compound	case	functional	remark	result
amorphous In-Ga-Zn oxide (In:Ga:Zn = 1:3:2)	O atom (bonded to 2 In and 2 Zn; 2.96 Å from the defect) at an O vacancy (charge 0; the missing O was bonded to 1 In and 2 Ga; nearest metals Ga at 1.6 Å, Ga at 1.8 Å, In at 2.5 Å, Ga at 3.0 Å and Zn at 3.2 Å)	r²SCAN	not checked against measurements; a learned potential made the glass; with the core hole its sign may differ	initial-state O 1s binding-energy shift (relative to its element's mean in the defect-free film) -0.09 eV; initial-state O 1s binding-energy shift (relative to the same atom without the defect) 0.43 eV
O2 on (0001)-oriented ruthenium with a preadsorbed MeCp density of 1.9 × 10¹⁴ cm⁻²	1.59 nm² cell	RPBE//rev-vdW-DF2	the same calculation in rev-vdW-DF2 missed its lab check on clean surfaces; an adsorbed state may be short-lived	adsorption energy (negative if bound) -1.52 eV
elementary step CH3N(C)CH2CNC* + * → CH3N(C)CHCNC* + H* on Co(0001)	-	harmonic transition-state theory on rev-vdW-DF2	this method missed its lab check on barriers	log10 of the forward rate constant in s⁻¹ (200 °C) 5.6; log10 of the forward rate constant in s⁻¹ (300 °C) 6.8; log10 of the forward rate constant in s⁻¹ (400 °C) 7.6; log10 of the backward rate constant in s⁻¹ (300 °C, per site at unit coverages) 3.9
reaction of OH⁻(aq) with the low-k SiOCH model cluster Si(OH)3-CH3 that cleaves the Si–C bond	6 further explicit waters, etchant at 1 mol/L, associative path	ωB97M-V/SMD//B3LYP-D4	this method missed its lab check; B3LYP-D4 and ωB97M-V disagree, so the saddle may be misplaced	gas-phase electronic part of the Gibbs energy barrier at 25 °C 80.4 kJ/mol; continuum solvation part of the Gibbs energy barrier at 25 °C 56.5 kJ/mol; zero-point part of the Gibbs energy barrier at 25 °C -4.6 kJ/mol; thermal enthalpy part of the Gibbs energy barrier at 25 °C -2.5 kJ/mol; entropic (-TΔS) part of the Gibbs energy barrier at 25 °C 7.8 kJ/mol